- InFr3Cl6 in R-3c, rhombohedral: DD-RSH-CAM with spin-orbit coupling computed DD-RSH-CAM direct–fundamental gap difference E_g,dir − E_g 0.00 eV
- Hg2LiCsBr6 in P-1, triclinic: DD-RSH-CAM with spin-orbit coupling computed DD-RSH-CAM direct–fundamental gap difference E_g,dir − E_g 0.18 eV
- BiTl3S3 in R3m, rhombohedral: DD-RSH-CAM with spin-orbit coupling computed DD-RSH-CAM direct–fundamental gap difference E_g,dir − E_g 0.00 eV
- Tm2Ba3S6 in R-3c, rhombohedral: DD-RSH-CAM (remark: 4f levels left out) computed DD-RSH-CAM direct–fundamental gap difference E_g,dir − E_g 0.09 eV
- BaRaSiS4 in Pnma, orthorhombic: DD-RSH-CAM with spin-orbit coupling computed DD-RSH-CAM direct–fundamental gap difference E_g,dir − E_g 0.01 eV
- CsRbLu2O4 in Pnma: DD-RSH-CAM with spin-orbit coupling computed DD-RSH-CAM direct–fundamental gap difference E_g,dir − E_g 0.00 eV
- rhombohedral perovskite CsGeCl3: DD-RSH-CAM with spin-orbit coupling computed DD-RSH-CAM direct–fundamental gap difference E_g,dir − E_g 0.00 eV
- Be2CaF6 in P2, monoclinic: DD-RSH-CAM computed DD-RSH-CAM direct–fundamental gap difference E_g,dir − E_g 0.09 eV
- MgRaRb2Br6 in Fm-3m, cubic: DD-RSH-CAM with spin-orbit coupling computed DD-RSH-CAM direct–fundamental gap difference E_g,dir − E_g 0.00 eV
- BeGeP2 in I-42d: DD-RSH-CAM with spin-orbit coupling computed DD-RSH-CAM direct–fundamental gap difference E_g,dir − E_g 0.24 eV
- ZnGeF6 in Pnn2: DD-RSH-CAM with spin-orbit coupling computed DD-RSH-CAM direct–fundamental gap difference E_g,dir − E_g 0.02 eV
- SnCsBrCl2 perovskite in P4/mmm, tetragonal: DD-RSH-CAM with spin-orbit coupling computed DD-RSH-CAM direct–fundamental gap difference E_g,dir − E_g 0.00 eV